DFT results

formula & symmetry & system & method & DOS near E_F (about ±0.4 eV) [states/eV per atom] \\
\hline
monoclinic Si₂C & Cm & - & mBEEF & 0.102 \\
orthorhombic Ca₂CuO₃ & Immm & Br on the O site (next to 1 Cu), 1 in every 15 substituted & r2SCAN+D4 & 0.177 \\
tetragonal Ta₂MoZn & P4/mmm & Ga on the Zn site, 1 in every 8 substituted & r2SCAN & 0.433 \\
C11b Cr₂Al & - & Zr on the Cr site, 1 in every 18 substituted & AM05 & 0.820 \\
tetragonal Mg₁₄AgIn & P4/mmm & neutral vacant Mg site (site 4 of 5), 32-atom supercell & r2SCAN-L & 0.448 \\
HfIrRhNi & Pmmm & neutral Rh-on-Ni antisite, 32-atom cell & r2SCAN+rVV10 & 0.765 \\
Mg8Au2Cu4AlGa & P2/m & - & PBEsol & 0.296 \\
hexagonal HfZrCS & P6₃mc & Cl on the S site, 1 in every 8 substituted & r2SCAN+SOC & 0.247 \\
orthorhombic Nb₅Si₃ & Fmmm & Mg on the Si site (9-fold site), 1 in every 12 substituted & PBEsol & 0.401 \\
tetragonal NbSi₄C₅ & I4̄m2 & neutral vacant C site (site 3 of 3), 50-atom supercell & r2SCAN & 0.188 \\
YTiNbIr2 & I-4m2 & Au substituting for Ir, 1 in 10 & HSE06 & 0.533 \\
Hf4SnSe8Te2 & P3m1 & Br substituting for Te (site 1 of 2), 1 in 6 & rev-vdW-DF2 & 0.186 \\